LAK on r2SCAN geometries gives an O atom (bonded to 4 Ga; to 3 Ga without the defect; 3.27 Å from the defect) at an O vacancy (charge +2; the missing O was bonded to 3 Ga; nearest metals Ga at 2.0 Å, Ga at 2.1 Å, Ga at 2.7 Å, Ga at 3.0 Å and Ga at 3.0 Å) in Ga2O3 in the amorphous state (remark: such values missed their lab check; a learned potential made the glass) a ¹⁷O C_Q of 3.22 MHz.
DFT-r2SCAN predicts that an O atom (bonded to 2 In and 1 Ga; 1.91 Å from the defect) at interstitial H (charge -1; as a hydroxyl; nearest metals Zn at 2.4 Å, In at 2.6 Å, In at 2.6 Å, In at 2.9 Å and Zn at 3.2 Å) in low-density a-InGaZnO4 (ρ = 4.75 g/cm³) (remark: such values missed their lab check; a learned potential made the glass; it may ionize in a larger cell; metals trap two of the electrons, and in HSE06 such forms are almost never as stable as charge +1) has a ¹⁷O C_Q of 4.45 MHz and a η (EFG) of 0.30.
DFT-r2SCAN gives an O atom (bonded to 1 In, 1 Ga and 2 Zn; 3.84 Å from the defect) at interstitial H (charge +1; as a hydroxyl; nearest metals Ga at 2.3 Å, Zn at 2.7 Å, In at 2.7 Å, Ga at 2.9 Å and In at 2.9 Å) in amorphous multicomponent oxide with In, Ga and Zn cations in a mole ratio of 1:3:2 (remark: such values missed their lab check; a learned potential made the glass) a ¹⁷O C_Q of 0.87 MHz and a η (EFG) of 0.50.
HSE06 on r2SCAN geometries gives an O atom (bonded to 2 In and 1 Ga; to 3 In and 1 Ga without the defect; 3.66 Å from the defect) at interstitial H (charge +1; as a hydroxyl; nearest metals Zn at 2.4 Å, In at 2.7 Å, In at 2.9 Å, In at 2.9 Å and In at 2.9 Å) in amorphous In-Ga-Zn oxide (In:Ga:Zn = 5:1:3) (remark: such values missed their lab check; a learned potential made the glass; includes a lasting rearrangement of the glass) a ¹⁷O C_Q of 4.14 MHz.
LAK on r2SCAN geometries predicts that an O atom (bonded to 3 In and 1 Ga; 3.92 Å from the defect) at interstitial H (charge -1; as H on metal; nearest metals Zn at 1.6 Å, Ga at 1.8 Å, In at 3.0 Å, In at 3.2 Å and Zn at 3.3 Å) in amorphous multicomponent oxide with In, Ga and Zn cations in a mole ratio of 2:1:1 (remark: such values missed their lab check; a learned potential made the glass; usually not the lowest form at this charge) has a ¹⁷O C_Q of -1.15 MHz.
HSE06 on r2SCAN geometries predicts that an O atom (bonded to 2 In and 2 Zn; 3.48 Å from the defect) at an O vacancy holding two H (charge 0; as two H on metals; the missing O was bonded to 1 Ga and 3 Zn; nearest metals Zn at 2.0 Å, Zn at 2.1 Å, Ga at 2.6 Å, Zn at 2.8 Å and Zn at 3.3 Å) in amorphous multicomponent oxide with In, Ga and Zn cations in a mole ratio of 1:3:6 (remark: such values missed their lab check; a learned potential made the glass) has a ¹⁷O C_Q of 2.18 MHz.
DFT-r2SCAN gives an O atom (bonded to 3 In and 1 Zn; 3.27 Å from the defect) at interstitial H (charge -1; as a hydroxyl; nearest metals Zn at 2.3 Å, Ga at 2.4 Å, In at 2.6 Å, In at 2.6 Å and In at 2.9 Å) in amorphous In-Ga-Zn oxide (In:Ga:Zn = 10:1:1) (remark: such values missed their lab check; a learned potential made the glass; it may ionize in a larger cell; metals trap two of the electrons, and in HSE06 such forms are almost never as stable as charge +1; includes a lasting rearrangement of the glass) a ¹⁷O C_Q of 1.69 MHz and a η (EFG) of 0.85.
DFT-r2SCAN predicts that an O atom (bonded to 1 In, 1 Ga and 2 Zn; 2.46 Å from the defect) at interstitial H (charge +1; as a hydroxyl; nearest metals Zn at 2.3 Å, In at 2.6 Å, In at 2.8 Å, Ga at 2.8 Å and Zn at 3.3 Å) in amorphous In-Ga-Zn oxide (In:Ga:Zn = 1:1:2) (remark: such values missed their lab check; a learned potential made the glass) has a ¹⁷O C_Q of -3.64 MHz and a η (EFG) of 0.66.
HSE06 on r2SCAN geometries gives an O atom (bonded to 3 Zn; 2.72 Å from the defect) at interstitial H (charge +1; as a hydroxyl; nearest metals Zn at 2.3 Å, In at 2.7 Å, Zn at 2.7 Å, Zn at 2.8 Å and In at 2.8 Å) in amorphous In-Zn oxide (In:Zn = 1:3) (remark: such values missed their lab check; a learned potential made the glass) a ¹⁷O C_Q of 4.25 MHz.
r2SCAN with semicore states gives an O atom (bonded to 3 In and 1 Zn at 2.00 to 2.24 Å) in amorphous In-Ga-Zn oxide (In:Ga:Zn = 3:1:2) (defect-free, quenched sample 1) (remark: such values missed their lab check; a learned potential made the glass) a ¹⁷O C_Q of 1.69 MHz.
LAK on r2SCAN geometries gives an O atom (bonded to 1 In and 2 Ga at 1.84 to 2.14 Å) in amorphous multicomponent oxide with In, Ga and Zn cations in a mole ratio of 2:3:1 (defect-free, quenched sample 1) (remark: such values missed their lab check; a learned potential made the glass) a ¹⁷O C_Q of 5.49 MHz.
DFT-r2SCAN gives an O atom (bonded to 3 In and 1 Zn; to 2 In and 1 Zn without the defect; 3.59 Å from the defect) at an O vacancy (charge 0; the missing O was bonded to 3 In and 1 Zn; nearest metals In at 2.0 Å, In at 2.4 Å, Zn at 2.6 Å, In at 2.8 Å and Zn at 3.4 Å) in indium zinc oxide (amorphous, 1 In per 1 Zn) (remark: such values missed their lab check; a learned potential made the glass) a ¹⁷O C_Q of 3.42 MHz and a η (EFG) of 0.53.